Simulation summary

PBE+D3(BJ) predicts that a two-dimensional crystal of β-GaSe (P63/mmc, No. 194) (layer count 2) has an electron effective mass of 0.14 electron masses. rSCAN predicts that a (11-20)-oriented surface of Al2NP (R3m, No. 160) (6.9 Å thick film) has an ionization energy of 5.5 eV. LDA predicts that a (010)-oriented surface of PtNiGeSi (P21/m, No. 11) (7.1 Å thick film) (remark: doubtful: it includes the strain energy of another functional's geometry) has a surface energy of 1.8 J/m². PBE+D3(BJ) predicts that a sheet of vulcanite (CuTe) (Pmmn) (1 layer) has a work function of 4.3 eV. HSEsol predicts that the (11-20) surface of SnPbSTe (R3m) (6.6 Å film) has a calculated smallest direct gap of 1.082 eV. r²SCAN predicts that BaSrAlNbO6 (I4/mmm, No. 139) has a density of 5.874 g/cm³, a mean distance to the nearest neighbour of 2.112 Å, a lattice constant a of 5.620 Å, a lattice constant c of 15.78 Å, a mean distance from Sr to its 12 nearest neighbours of 2.808 Å and a mean distance from Ba to its 12 nearest neighbours of 2.812 Å. revTPSS gives a sheet of α-PtO2 (P-3m1) (2 layers) an electron affinity of 5.3 eV. GGA-PBEsol gives a (11-20)-oriented surface of Mn2IrCoGe2 (P-6m2, No. 187) (8.3 Å thick film) a density of states within about 0.2 eV of the Fermi level of 0.764 states/eV per atom, a spin polarisation near the Fermi level of -12.16 % and a largest spin moment on one atom of 2.948 μB.